First-principles data

Compound  Space group  Case  Theory  Electron affinity [eV]
WLa$_{2}$O$_{6}$(11-20) surface  R-3  t$_{film}$ = 6.4 Å  HSE06@PBE  2.0
vacancy-ordered double perovskite cesium hexachlorohafnate(111) surface  -  t$_{film}$ = 5.9 Å  GGA-PBE  2.5
CuCl  P42/ncm  sheet, 1 layer  HSE06 hybrid DFT  2.7
SnGeSeTe  R3m  (11-20) surface, 10.6 Å film  GGA-PBE  4.1
AlGa$_{4}$P$_{2}$As$_{3}$(11-20) surface  R3m  t$_{film}$ = 7.8 Å  DFT-LDA  4.4
silver(I) nitrite (AgNO$_{2}$)  Imm2  2D sheet, 2-layer stack  rVV10  5.5
Si$_{2}$GeSn(11-20) surface  P3m1  H-capped slab of thickness 6.2 Å  GGA-PBE  3.3
GaBP$_{2}$(11-20) surface  R3m  t$_{film}$ = 7.1 Å  HSE06@PBE  4.3